r2SCAN+rVV10 shifted to the HSE06 gap run on trigonal CsNaTiBr₆ [P312] finished: refractive index in the long-wavelength limit = 1.86, high-frequency dielectric constant = 3.45, refractive index n (λ = 589 nm) = 1.99, birefringence Δn at long wavelengths = 0.010, birefringence at 589 nm = 0.029, Abbe number = 6.7
r2SCAN shifted to the HSE06 gap run on tetragonal CeCd(PO₄)₂ [I4̄m2] finished: refractive index in the long-wavelength limit = 1.95, high-frequency dielectric constant = 3.80, refractive index n (λ = 589 nm) = 2.06, birefringence Δn at long wavelengths = 0.134, birefringence at 589 nm = 0.161, Abbe number = 8.7
r2SCAN shifted to the HSE06 gap run on orthorhombic BaAu₂P₄ [Fddd] finished: refractive index in the long-wavelength limit = 3.39, high-frequency dielectric constant = 11.5, refractive index n (λ = 589 nm) = 4.21, birefringence Δn at long wavelengths = 0.561, birefringence at 589 nm = 0.922, lowest photon energy with direct absorption coefficient α_dir ≥ 1 μm⁻¹ = 1.31 eV
r2SCAN shifted to the HSE06 gap run on GeSi2As4 [I-42m] finished: refractive index in the long-wavelength limit = 3.68, high-frequency dielectric constant = 13.6, refractive index n (λ = 589 nm) = 4.93, birefringence Δn at long wavelengths = 0.058, birefringence at 589 nm = 0.511, lowest photon energy with direct absorption coefficient α_dir ≥ 1 μm⁻¹ = 1.68 eV
r2SCAN shifted to the HSE06 gap run on monoclinic Zn₃In₂O₆ [P2₁/m] finished: refractive index in the long-wavelength limit = 1.98, high-frequency dielectric constant = 3.90, refractive index n (λ = 589 nm) = 2.07, birefringence Δn at long wavelengths = 0.028, birefringence at 589 nm = 0.044, lowest photon energy with direct absorption coefficient α_dir ≥ 1 μm⁻¹ = 2.44 eV
r2SCAN shifted to the HSE06 gap run on orthorhombic copper silver sulfide [Pnma] finished: refractive index in the long-wavelength limit = 3.07, high-frequency dielectric constant = 9.45, refractive index n (λ = 589 nm) = 3.35, birefringence Δn at long wavelengths = 0.326, birefringence at 589 nm = 0.443, lowest photon energy with direct absorption coefficient α_dir ≥ 1 μm⁻¹ = 1.36 eV
r2SCAN+rVV10 shifted to the HSE06 gap run on orthorhombic potassium calcium trichloride [Cmcm] finished: refractive index in the long-wavelength limit = 1.64, high-frequency dielectric constant = 2.70, refractive index n (λ = 589 nm) = 1.66, birefringence Δn at long wavelengths = 0.008, birefringence at 589 nm = 0.009, Abbe number = 50 [lab value: KCaCl3 (chlorocalcite, Pnma): refractive index = 1.568 (at 589 nm, mean index, very low birefringence), size of the birefringence = 0.01 (at 589 nm)]
r2SCAN shifted to the HSE06 gap run on chalcopyrite zinc tin diphosphide finished: refractive index in the long-wavelength limit = 3.14, high-frequency dielectric constant = 9.88, refractive index n (λ = 589 nm) = 3.66, birefringence Δn at long wavelengths = 0.022, birefringence at 589 nm = 0.026, lowest photon energy with direct absorption coefficient α_dir ≥ 1 μm⁻¹ = 1.72 eV [lab value: electronic permittivity = 8.08 (chalcopyrite, 300 K)]